{"compound": "Si at the Σ11 (113)[1-10] symmetric tilt grain boundary in bcc Mo", "system": "substituting for Mo 1.1 Å from the boundary plane, one solute atom per 0.99 nm²", "method": "DFT-r2SCAN", "remark": "this method missed its lab check", "segregation energy from a substitutional site in bulk Mo (negative if bound) [eV]": -0.57}